DFT results

When unstrained TiBaO3 (Pm-3m) is measured, the band gap is 3.41 eV (thermal gap from high-temperature equilibrium conductivity (above 600 C), conductivity minimum vs PO2). With GW (G0W0@PBE), we obtain for cubic perovskite TiBaO3 (ε_biax = -1.2% in the (001) plane) a theoretical lowest direct bandgap of 3.169 eV.